Within transition-state theory on optB88-vdW//r2SCAN+rVV10, the reaction O-H* + HfCp2Cl2 → O-Hf(C5H5)Cl2* + CpH (HfCp2Cl2 = dichlorobis(cyclopentadienyl)hafnium) on methylated amorphous SiO2 (a model of SiOCH), with 2.8 Si-CH3 and 1.4 OH per nm² (1.45 nm² cell, gas at 10 Pa) (remark: r2SCAN+rVV10 missed its lab check on sticking probabilities; a lower path may exist; one patch of a glass that a learned potential made; the slab may have a lower form; with estimated vibrations) is found to have a log k (base 10, k in s⁻¹) for the surface reaction from the adsorbed state at 250 °C of 1.6.

Within ωB97M-V//ωB97X-D3(BJ), gaseous IrI2 (name: iridium diiodide) (remark: not checked against measurements; probably a little low, as the bonds to iodine come out too short) is found to have a vertical EA of 3.24 eV and an anion VDE of 3.41 eV.

Within DFT (r2SCAN), the F–vacancy complex (F_O–V_Zr) in m-zirconia (minimum-energy configuration at every charge state) (remark: not checked against measurements) is found to have a trace of the relaxation volume tensor for q = -3, E_F at the VBM of 8.6 Å^3, a V_rel (q = -3, E_F = CBM) of 8.2 Å^3, a rate of change of the formation energy with equibiaxial tensile strain in (001), charge -3, Fermi level at the top of the valence band of -166 meV/% and a ∂E_form/∂ε for [100] uniaxial loading with free lateral relaxation, tensile strain positive, charge -3, Fermi energy at the VBM of -150 meV/%.

An O atom (bonded to 2 In and 1 Ga; 2.74 Å from the defect) at an O vacancy (charge 0; the missing O was bonded to 2 In and 1 Ga; nearest metals Ga at 1.6 Å, In at 1.7 Å, In at 2.5 Å, In at 3.5 Å and In at 3.5 Å) in a-InGaZnO4 obtained at a quenching rate of 270 K ps⁻¹ was studied in DFT (r2SCAN) (remark: not checked against measurements; a learned potential made the glass; with the core hole its sign may differ), where its initial-state O 1s core-level shift (CLS) from the mean O binding energy in the defect-free film equals -0.18 eV and its initial-state contribution to the O 1s binding energy shift, referenced to the same atom with no defect present equals 0.13 eV.

Within transition-state theory on optB88-vdW//r2SCAN+rVV10, the reaction N-H* + Hf(MeCp)2Me(OMe) → N-Hf(MeCp)2Me* + MeOH (Hf(MeCp)2Me(OMe) = methoxo(methyl)bis(methylcyclopentadienyl)hafnium) at a full inhibitor layer of acetylacetone (enol) (bound by Hacac + NH2* → C5H7O2* + NH3; 3.4 per nm²) on amorphous Si3N4 with 4.3 NH2 and 4.3 NH per nm² (1.16 nm² cell, gas at 10 Pa) (remark: not checked against measurements; from a constrained structure, not a true saddle; its edge-sharing tetrahedra may be unusually reactive; one patch of a glass that a learned potential made; the final products' energy is unknown; the slab has a lower form; with estimated vibrations) is found to have a log10(r_net / s⁻¹) per site at 150 °C, competing reactions neglected of -95.1, a log10(r_net / s⁻¹) per site at 250 °C, competing reactions neglected of -77.9 and a log10(r_net / s⁻¹) per site at 350 °C, competing reactions neglected of -66.2.

an isolated neutral Ga–I atom pair (collision: head-on, energy: CM frame, electronic state: lowest found) was studied in scalar-relativistic MP2 (remark: not checked against measurements), where its r_min at 1 eV equals 1.877 Å, its r_min at 3 eV equals 1.801 Å, its r_min at 10 eV equals 1.635 Å, its r_min at 30 eV equals 1.410 Å, its r_min at 100 eV equals 1.129 Å and its r_min at 300 eV equals 0.894 Å.

Within DFT (PBEsol), the band of the Si-H stretch of SiH bonded to three Ge (one mode per cell) at the reacting site before the step Si-H* + HfCl4 → Si-HfCl3* + HCl on H/Si0.5Ge0.5(100)-(2×1) with two H per dimer (one on each atom) (in-plane cell area of 1.2 nm²) (remark: not checked against measurements; one random arrangement of the alloy) is found to have an IR intensity per cell with the field normal to the surface of 14 km/mol.

HfRuSi (P-62m, hexagonal) (cell and coordinates from the r²SCAN meta-GGA) was studied in DFT (r2SCAN), where its v_F (Fermi-surface average) equals 5.40 ×10⁵ m/s.

AcBbA BcCaB-stacked bilayer In2S3 (α-In2Se3 structure) with the tetrahedral sides facing each other (sites labeled bottom to top, uppercase for anions, external vertical field D/ε0, upward taken as positive, frozen geometry, potential in the vacuum above minus that below, external linear potential removed) was studied in HSE06 on r2SCAN+rVV10 geometries (remark: not checked against measurements), where its potential step ΔV under a vertical field of -2 V/nm equals -3020.4 mV, its potential step ΔV under a vertical field of 0 V/nm equals 22.5 mV and its potential step ΔV under a vertical field of 2 V/nm equals 3064.8 mV.

W_6 on clean Si(100)-p(2×2) with buckled dimers was studied in r2SCAN+rVV10 (remark: this method missed its lab check; reactions weren't searched for, so a lower one may exist), where its energy of a surface-bond-breaking form relative to the ground-state intact form equals -0.52 eV.

Within CCSD(T)//ωB97X-D3(BJ), the gas-phase ion-pair formation e⁻ + Si(nBu)Cl2 → SiCl2⁻ + nBu⁺ (rearranged) + e⁻ (remark: not checked against measurements) is found to have a thermochemical threshold E_th(0 K) of 7.89 eV.

Within ωB97X-D3(BJ), gaseous GeH(OH)2⁻ (singlet, anion of: hydridodihydroxogermanium) is found to have a distance between the central Ge atom and a coordinating H atom of 1.630 Å, a shortest centre–ligand Ge–O bond distance of 1.884 Å, a longest center-to-ligand Ge–O distance of 1.898 Å, a narrowest H–Ge–O angle of 92 °, a widest H–Ge–O angle of 96 ° and an angle subtended at Ge by two O atoms of 98 °.

RbTe2O6 (Fd-3m, cubic) (cell and coordinates from the r²SCAN meta-GGA) was studied in LAK (remark: its Fermi surface is small, so slight doping could change this greatly), where its v_F (Fermi-surface average) equals 6.21 ×10⁵ m/s.

Within B2GP-PLYP-D3(BJ)//ωB97X-D3(BJ), electron-impact dissociative attachment of AlClBr gas forming AlBr and Cl⁻ (remark: not checked against measurements) is found to have a thermochemical threshold E_th(0 K) of -0.50 eV.

the GaSb model cluster Ga(OH)2(H2O)-SbH2 at the first transition state of its gallium–antimony bond cleavage by HF in aqueous medium (3 further explicit waters, etchant at 1 mol/L, a path on which the metal first binds the new group; at this point: Ga-F forms, Ga-O breaks and 3 H transfers) was studied in B3LYP-D4/C-PCM, where its d(Ga–Sb) for the bond to the leaving group equals 2.630 Å, its imaginary frequency magnitude equals 86 cm-1, its incipient Ga–F bond length equals 2.269 Å and its attack angle relative to the bond to the leaving group equals 89 °.

One impact of a neutral 30 eV Ar atom on (0001) facet of a graphite crystal (incident along the normal, aimed at a point 0.1 Å from the middle of the widest gap between the top atoms, on a line that passes 1.32 Å from C at the top and 1.36 Å from C at the top, slab at 0 K) was studied in r2SCAN molecular dynamics (remark: one trajectory, not a mean), where its maximum argon penetration past the outermost surface atom (negative if short of it) equals -0.77 Å, its minimum over time of the distance from the projectile to the nearest C atom equals 1.87 Å and its maximum recoil energy E_r,max of C slab atoms equals 2.47 eV.

Within ωB97M-V//r2SCAN+rVV10, the reaction PH3(g) + CH3* → PH2* + CH4(g) (exchange with a surface group; the molecule's H atom bonds to the surface group's C atom, and the rest of the molecule stays on the surface) at a surface Ga atom on GaAs (110) surface, otherwise clean (As-H at a neighbouring site, 1.35 nm² periodic surface cell) (remark: not checked against measurements) is found to have an adsorption energy of the reactant before it reacts (negative values mean binding) of -0.87 eV, an energy of reaction between isolated reactants and isolated products of -0.66 eV, a ΔE_rxn from the separated reactants to the adsorbed products, prior to desorption of -0.93 eV and a desorption energy of the gaseous product of 0.27 eV.

the reaction H2* → 2 H* on Mo(110) precovered with 1.1 PhEt per nm² (1.75 nm² cell, PhEt: ethylbenzene) was studied in rev-vdW-DF2 (remark: not checked against measurements; it may split as it lands), where its reaction energy with each species adsorbed separately equals -1.01 eV.

The recoil ejection of Al from the surface of bare (110)-oriented RuAl surface (kick along the outward normal to the Al atom, which has 6 Al-Ru and 4 Al-Al bonds to the surface and lies 0.01 Å below the highest atom, 1.00 nm² cell at 0 K, one trajectory after a recoil of 7.821 eV) was studied in r2SCAN molecular dynamics, where its peak magnitude of the restoring force acting on the Al recoil equals 2.62 eV/Å, its displacement of Al along the outward surface normal at the maximum restoring force equals 1.52 Å, its ejection angle from the surface normal as the Al clears the surface equals 0 °, its kinetic energy of the outgoing aluminum atom transverse to the surface normal as it comes free equals 0.00 eV, its kinetic energy E_k of the slab as the aluminum atom comes free of the surface equals 0.22 eV and its greatest atomic displacement in the substrate at the instant the recoiling Al escapes equals 0.17 Å.

Within CCSD(T)//ωB97X-D3(BJ), the gas-phase dissociative electron attachment e⁻ + LaEtCl2 → LaEtCl + Cl⁻ (remark: not checked against measurements) is found to have a thermochemical threshold E_th(0 K) of 1.80 eV.

Within rev-vdW-DF2, Al(C2H5)F adsorbed on IrAl(110) exposing both Al and Ir atoms is found to have an Al–F bond length in the adsorbate of 1.83 Å.

Within transition-state theory with Eckart tunneling on ωB97M-V//ωB97X-D3(BJ), the gas-phase reaction CH3CH2OH + Si(O)(OSiH3)3 → CH2CH2OH + Si(OH)(OSiH3)3 (second reactant: a molecular model of a non-bridging oxygen, which is an Si-O radical; surface modeled: silica) (remark: not checked against measurements; overstated, as the saddle lies below the reactants) is found to have a log10(k_∞/k_coll) at 100 °C of -4.9, a log10(k_∞/k_coll) at 200 °C of -5.4, a log10(k_∞/k_coll) at 300 °C of -5.6 and a log10(k_∞/k_coll) at 400 °C of -5.8.

LuPd2Si2 (I4/mmm, tetragonal) was studied in RPBE + Boltzmann transport (remark: the same calculation in r2SCAN missed its lab check), where its a-axis phonon-limited resistivity at 295 K equals 24.1 uOhm cm, its ρ_ph along the c axis at 295 K equals 10.2 uOhm cm and its orientationally averaged phonon-limited resistivity at 295 K equals 16.6 uOhm cm.

Within DFT (PBEsol), Zn and Si co-doped wurtzite AlN (8.33% and 8.33% of cation sites, respectively) ((0001) film, 0% biaxial strain, one Al40Zn4Si4N48 SQS) (remark: the same calculation in r2SCAN+rVV10 missed its lab check) is found to have an optical dielectric constant normal to the c-axis of 4.70 and a high-frequency relative permittivity ε_∞ along c of 4.96.

Within r2SCAN+rVV10//rev-vdW-DF2, the elementary step HCpEt* → CpEt* + H* on the (10-11) surface of ruthenium (EtCpH: 1-ethylcyclopentadiene) (remark: the same calculation in rev-vdW-DF2 missed its lab check) is found to have an energy barrier for the surface reaction from the adsorbed initial state of 0.35 eV and a TS energy vs. gas-phase reactant of -3.00 eV.

Within hybrid DFT (HSE06), free-standing 2H-WSe2 monolayer with an adsorbed Na atom is found to have a stable charge state at midgap Fermi level of 1 e, a maximum stable defect charge q_max of 1 e and a q_min (stable charge states) of 0.00 e.

Within PBEsol (partly with r2SCAN force constants) + T-matrix and Boltzmann transport, a substitutional P dopant (P_Ge) in germanium-I ([defect] = 1×10²⁰ cm⁻³, q = +1, ignoring scattering from mobile carriers) (remark: the same calculation in r2SCAN missed its lab check on dopants that give free carriers; the host's gap nearly or wholly closes in this functional) is found to have a lattice thermal conductivity at 300 K with defect scattering from the mass difference only of 46.3 W/m·K and a lattice thermal conductivity κ_L at 300 K including only the force-constant perturbation of the defect of 46.9 W/m·K.

An O atom (bonded to 2 In and 1 Ga at 1.85 to 2.17 Å) in a-InGaO (In:Ga = 3:1) (quenched, defect-free, sample ID 2) was studied in DFT (r2SCAN) (remark: such values missed their lab check; a learned potential made the glass), where its electric quadrupole coupling constant C_Q of the O-17 nucleus equals 5.65 MHz and its electric field gradient asymmetry parameter equals 0.21.

Within r2SCAN+rVV10, Pca2₁ ZrO2 with 6.25% Al on cation sites, compensated by vacancies on 1.56% of O sites (coherent with the (111) plane of the polar phase at +2% biaxial strain, in its own most stable orientation, one SQS supercell (Zr30Al2O63)) (remark: not checked against measurements; the polar phase is strongly distorted; the best-oriented polar phase is strongly distorted) is found to have a total energy relative to the ferroelectric orthorhombic (Pca2_1) film of 0.0 meV per formula unit.

Within r2SCAN+rVV10, the reaction Hacac → acac* + H* (by O-H scission; Hacac = acetylacetone (enol)) on amorphous Al2O3 with 7.2 OH per nm² (1.11 nm² cell) (remark: one patch of a glass that a learned potential made; the slab has a lower form) is found to have a d_TS(H–O) of the bond formed in the reaction of 1.32 Å, a d_TS(O–Al) of the bond formed in the reaction of 1.84 Å, a d_TS(O–H) of the bond cleaved in the reaction of 1.18 Å and a lower bound on ν_imag of the transition state of 980 cm-1.

Within DFT (r2SCAN), the Si atom adsorbed on the Si-terminated (001) surface of Pt2Si (space group I4/mmm) (non-reconstructed surface, lowest-γ termination) (remark: this method missed its lab check on pure metals' adatoms; this ideal face wouldn't be stable in equilibrium) is found to have a migration energy of 0.18 eV and a Q (E_f + E_m) for the stoichiometric crystal at 300 °C of 2.17 eV.

the intermediate in the aqueous cleavage of the Si-O bond of Si(CH3)3-OSi(OH)3 (a cluster model of a silylated oxide or low-k film) by water (helped by ethylenediamine) (3 further explicit waters, etchant at 1 mol/L, associative path; at this point: adduct) was studied in ωB97M-V/SMD//B3LYP-D4, where its Wiberg bond index of the Si–O bond to the leaving group equals 0.39, its IAO charge on the central Si atom equals 1.50 e and its partial charge on the leaving oxygen from intrinsic atomic orbital analysis equals -1.03 e.